DFT results

formula, case, theory, remark, result
(101) face of α-cristobalite (SiO2) bearing 4.9 single silanols (≡Si–OH) per square nanometre, "reaction O-SiH3* + AcOH → O-SiH2(OAc)* + H2 (co-reactant's ligand exchange; following O-H* + SiH3(NiPr2) → O-SiH3* + HNiPr2; the grafted Si is bonded to one O of the surface), in-plane supercell area of 1.63 nm²", r2SCAN+rVV10, charges from the smooth valence density, Bader charge of the reacting Si atom at the transition state 2.85 e
"4H-SiC(000-1), with one H on each top C atom", "etch step (*Si)CH3 + H(g) → *Si• + CH4(g) (H• breaking the last C-Si back bond, from the C side; once the site has reacted with 2 H2), 0.98 nm² cell", r2SCAN+rVV10, on the hexagonally stacked one of this polytype's two terraces; charges from the smooth valence density, Bader charge of the reacting Si atom at the transition state 2.46 e; Bader charge of the reacting C atom at the transition state -0.39 e; Bader charge of the reacting H atom at the transition state -0.12 e
diamond (111) face with all other surface sites capped by H atoms, "reaction H(g) + SiH3* → SiH2* + H2(g) (abstraction by a radical) at a surface C atom, H* on an C next to the site, 0.88 nm² cell", r2SCAN+rVV10, -, Bader charge of the reacting Si atom at the transition state 2.73 e